PET-OMAD-S (machine-learned potential) predicts that La1 Pd1 Si2 Zn1 [I-4m2, No. 119] has a modulus of rigidity (Hill average) of 56.48 GPa, an E_VRH of 144.2 GPa, an elastic modulus C11 of 171.1 GPa, an elastic modulus C12 of 61.66 GPa, an elastic modulus C13 of 80.03 GPa and an elastic modulus C33 of 184.3 GPa.

PBEsol predicts that Mg4 S4 Te1 Zn1 [I-4, No. 82] has a mean high-frequency relative permittivity of 4.936, a n_avg (long-wavelength limit, mean over directions) of 2.222 and a linear birefringence (e-ray index minus o-ray index) of -0.005.

r2SCAN predicts that Bi1 F1 O1 [R-3m, No. 166] (at the lattice parameters of ErOF) has a min. optical phonon freq. at Γ (imag. as negative) of 79.18 cm^-1.

r2SCAN gives theta-Al2O3 (biaxially strained by -2% in the (001) plane) an energy relative to the unstrained structure of 10.02 meV atom⁻¹ and a mean in-plane stress σ∥ (positive = tensile) of -8.497 GPa.

rSCAN predicts that SrTiPt2Sn [I-4m2] has a calculated energy band gap of 0.00 eV.

DD-RSH-CAM predicts that Ba1 C1 F1 [C2/m, No. 12] has a calculated minimum direct energy gap of 6.765 eV.

SevenNet-l3i5 (machine-learned potential) gives D03 Fe3Ga [Fm-3m, No. 225] (+4.5% shear, axes [001] and [110]) (remark: without LO-TO splitting) a highest phonon wavenumber at q = 0 (without LO–TO splitting) of 259 cm^-1.

HSE06 gives C2 Cd1 Ni1 O6 [R-3, No. 148] (biaxially strained by +1% in the (0001) plane) an atomic volume of 10.3 Å³ per atom.

r2SCAN+SOC gives SnSi2Ge4C [Pm] an atomic volume of 20.2 Å³ per atom.

r2SCAN gives Ag1 Co1 In1 Se3 [Cm, No. 8] (remark: not the ground state) a formation enthalpy of -0.44 eV per atom.

LDA gives As1 K1 S2 [P-3m1, No. 164] an electron band mass of 0.20 m0.

LDA predicts that Pb2 S1 Se2 Te1 [P3m1, No. 156] (remark: doubtful: this method may have relaxed the cell to another structure than the given one) has a min. optical phonon freq. at Γ (imag. as negative) of -43.42 cm^-1.